compound	symmetry	method	computed smallest direct gap [eV]	measured
gallium phosphide	-	WC	1.632	smallest direct gap 2.74 eV (approximate)
SnBiSbTe4	R3m	HSE06	0.493	-